reaction of HCl with GaCl2(H2O)–SbH2 (model compound for GaSb) that cleaves the Ga–Sb linkage in aqueous solution, 3 further explicit waters, etchant at 1 mol/L, its parts already together, a second alternative to the lowest path found, a path on which the metal first binds the new group by ωB97M-V/SMD//B3LYP-D4 (remark: this method missed its lab check; the vibrations don't confirm a saddle; the metal has fewer neighbors than in many solids, so may react far more easily than its film; the metal may hold too few waters; ωB97M-V's barriers on metals are below measured ones) → Gibbs energy barrier at 25 °C (largest rise from the reactants or any minimum reached first) 73.8 kJ/mol
the aqueous cleavage of the Si-N bond of SiF3-N(SiH3)2 (a cluster model of silicon nitride) by HF2⁻, 4 further explicit waters, etchant at 1 mol/L, associative path by ωB97M-V/SMD//B3LYP-D4 (remark: this method missed its lab check; ωB97M-V's Si-N barriers are far below those from measured etch rates) → Gibbs energy barrier at 25 °C (largest rise from the reactants or any minimum reached first) 28.8 kJ/mol, log10 of the Eyring rate per bond in s⁻¹ (25 °C, 1 mol/L of etchant) 7.8
Si-Si scission by HF2⁻(aq) (Si model cluster: Si(SiH3)F2-SiH3), associative attack at 1 molar etchant, with 6 more water molecules included explicitly by PBE0-D3(BJ)/SMD//B3LYP-D4 (remark: this method missed its lab check; rough, as its top isn't a saddle; B3LYP-D4 and ωB97M-V disagree, so the saddle may be misplaced) → Gibbs energy barrier at 25 °C (largest rise from the reactants or any minimum reached first) 55.1 kJ/mol, log10 of the Eyring rate per bond in s⁻¹ (25 °C, 1 mol/L of etchant) 3.1
Ge(SiH3)2(OH)-SiH3 + HF2⁻ + NH4⁺ reaction (aqueous, Ge-Si cleavage, SiGe cluster model), 3 extra explicit H2O, [preassociated etchant] = 1 M, direct route, no adduct by ωB97M-V/SMD//B3LYP-D4 (remark: this method missed its lab check; ωB97M-V's barriers for Ge and SiGe are far above those from measured etch rates) → Gibbs energy barrier at 25 °C (largest rise from the reactants or any minimum reached first) 154.7 kJ/mol, log10 of the Eyring rate per bond in s⁻¹ (25 °C, 1 mol/L of preassociated etchant) -14.3
Si-Si bond oxidation of SiH(OSiH3)(SiH3)-SiH3 (cluster model of silicon's native oxide) by H2O2 with HCl in aqueous solution, 3 additional explicit solvent waters, etchant standard state 1 mol/L, etchant pieces together from the start, non-lowest alternative, multistep oxidation by r2SCAN-D4/SMD//B3LYP-D4 (remark: this method missed its lab check) → Gibbs energy barrier at 25 °C (largest rise from the reactants or any minimum reached first) 85.0 kJ/mol
aqueous Ge-O scission with H3PO4 as the etching species (Ge(OH)3-OSiH3 cluster for SiGe oxide), with 6 extra explicit water molecules and 1 M etchant, via an associative route other than the lowest route identified by ωB97M-V/C-PCM//B3LYP-D4 (remark: this method missed its lab check) → Gibbs energy barrier at 25 °C (largest rise from the reactants or any minimum reached first) 63.1 kJ/mol
aqueous oxidation of the Si-Si bond of Si(OH)3-SiH2PH2 (a cluster model of phosphorus-doped silicon) by peracetic acid, extra explicit H2O: 3, etchant: 1 mol/L, reaction type: multistep oxidation by ωB97M-V/SMD//B3LYP-D4 (remark: this method missed its lab check) → Gibbs energy barrier at 25 °C (largest rise from the reactants or any minimum reached first) 75.4 kJ/mol, log10 of the Eyring rate per bond in s⁻¹ (25 °C, 1 mol/L of etchant) -0.4, log10 of the second-order Eyring rate constant per bond in L mol⁻¹ s⁻¹ (25 °C, dilute limit) -0.4
the aqueous cleavage of the Si-O bond of Si(OH)3-OPO(OH)2 (a cluster model of phosphosilicate glass) by H2F3⁻, 3 further explicit waters, etchant at 1 mol/L, an alternative to the lowest path found, associative path by PBE0-D3(BJ)/SMD//B3LYP-D4 (remark: this method missed its lab check) → Gibbs energy barrier at 25 °C (largest rise from the reactants or any minimum reached first) 48.1 kJ/mol
reaction of H3PO4 with WO2(OH)–OWO2OH (model compound for WO3) that cleaves the W–O linkage in aqueous solution, microsolvated by 2 additional H2O, etchant at 1 M, associative route (new group binds the metal first), not the lowest identified by ωB97M-V/SMD//B3LYP-D4 (remark: this method missed its lab check; rough, as a constrained structure stands in for a saddle; the metal has fewer neighbors than in many solids, so may react far more easily than its film; the metal may hold too few waters; ωB97M-V's barriers on metals are below measured ones; forms with a further bridge, which can be much lower, were left out) → Gibbs energy barrier at 25 °C (largest rise from the reactants or any minimum reached first) 45.4 kJ/mol
aqueous cleavage of the Si-Si bond of SiH3-SiH3 (a cluster model of silicon) by F⁻, no explicit water beyond the model, etchant concentration 1 mol·L⁻¹, associative mechanism by LC-ωPBE-D3(BJ)/SMD//B3LYP-D4 (remark: this method missed its lab check; rough, as its top isn't a saddle; with so few waters the barrier may be far off) → Gibbs energy barrier at 25 °C (largest rise from the reactants or any minimum reached first) 50.9 kJ/mol, log10 of the Eyring rate per bond in s⁻¹ (25 °C, 1 mol/L of etchant) 3.9
wet-etch step in which aqueous HF2⁻ breaks the Ge-O bond of the GeO2 cluster model Ge(OGeH3)2(OH)-OGeH3, associative attack at 1 molar etchant, with 3 more water molecules included explicitly by ωB97M-V/SMD//B3LYP-D4 (remark: this method missed its lab check) → Gibbs energy barrier at 25 °C (largest rise from the reactants or any minimum reached first) 35.8 kJ/mol, log10 of the Eyring rate per bond in s⁻¹ (25 °C, 1 mol/L of etchant) 6.5, log10 of the second-order Eyring rate constant per bond in L mol⁻¹ s⁻¹ (25 °C, dilute limit) 6.5
Si-Ge bond breaking by F⁻(aq) in SiGe modeled as a SiF3-Ge(SiH3)3 cluster, with 3 extra explicit water molecules and 1 M etchant, via an associative route other than the lowest route identified by PBE0-D3(BJ)/SMD//B3LYP-D4 (remark: this method missed its lab check; rough, as a constrained structure stands in for a saddle; ωB97M-V's barriers for Ge and SiGe are far above those from measured etch rates) → Gibbs energy barrier at 25 °C (largest rise from the reactants or any minimum reached first) 33.6 kJ/mol